DFT results

* orthorhombic lanthanum yttrium vanadium oxide (LaY3V4O16) (space group C222): r²SCAN shifted to the HSE06 gap n (E ∥ a, λ = 589 nm) 2.19, refractive index along the b axis at 589 nm 2.01, n (E ∥ c, λ = 589 nm) 2.01
* triclinic Np1 O6 Te1 Tl1 (space group P1): r²SCAN shifted to the HSE06 gap+SOC refractive index at 589 nm for light polarized at 34° to a 1.98, index of refraction at 589 nm for light polarized 52° from the c-axis 2.17, index of refraction at 589 nm for light polarized 41° from the c-axis 2.32
* Na2BiCuF8 (space group P-1): r²SCAN shifted to the HSE06 gap principal refractive index at 589 nm (31° from b) 1.49, refractive index at 589 nm for light polarized at 37° to a 1.56, index of refraction at 589 nm for light polarized 45° from the c-axis 1.71
* orthorhombic potassium oxide (K2O2) (space group Cmce): r²SCAN shifted to the HSE06 gap n (E ∥ a, λ = 589 nm) 1.52, refractive index along the b axis at 589 nm 1.64, n (E ∥ c, λ = 589 nm) 1.59